At the r2SCAN+SOC level, Bi3Sc8SbS4 in Fmm2 (remark: doubtful: it includes the strain energy of another functional's geometry) shows a mixing energy relative to Sc2SbS and Sc2BiS in the Pmmn structure of 1.492 meV atom⁻¹.